DFT results

According to PBEsol, In7Zr10N15 [P-3m1, #164] has an average volume per atom of 15.1 Å3/atom.
According to r2SCAN, MnTcSi14N32 [P-1, #2] has a magnetic moment of 0.00 Bohr magnetons per atom.